Calculated properties

crystal	space group	functional	E_form [eV per atom]
cesium manganese telluride CsMnTe2	I-42d, No. 122	PBE	-0.5